DFT results

perovskite-structured SrTiO3, (110) film at +0.5% biaxial strain, space group Cc, pseudocubic axes a ≤ b, single domain at 0 K and fixed strain / DFT (LDA) (remark: the same calculation in r2SCAN+rVV10 missed its lab check; functionals disagree on how polar it is; seems to include a switch that may be irreversible; the cell is polar, so this may be a frozen ferroelectric's response; its symmetry isn't settled; r2SCAN+rVV10 missed a lab check of how strain shifts anatase's soft mode; omits the quantum motion that keeps real SrTiO3 non-polar) / through-thickness polarization induced by a 1 MV/cm field (polarity with the stronger response) 23.87 μC cm⁻² / energy-storage density W at 1 MV/cm normal to the film in the softer sense 5.89 J/cm³